With HSE06, we obtain for a (101)-oriented surface of scheelite-type barium molybdate(VI) (terminated by Ba over O, from the bulk band edges) an ionization potential of 6.7 eV. With r²SCAN+rVV10, we obtain for Ca2 F1 Sb1(110) surface (Cmce, No. 64) (terminated by Sb over Ca, from the bulk band edges) an ionization potential of 3.6 eV. With r²SCAN, we obtain for a (110)-oriented surface of trigermanium tetranitride (Ge<sub>3</sub>N<sub>4</sub>) (I-43d, No. 220) (terminated by half a plane of Ge over Ge and N, from the bulk band edges) an ionization potential of 6.2 eV. Calculations on a (10-1)-oriented surface of barium dicarbide (BaC<sub>2</sub>) (C2/c, No. 15) (terminated by C over Ba, from the bulk band edges) with HSE06 yield an ionization potential of 5.3 eV.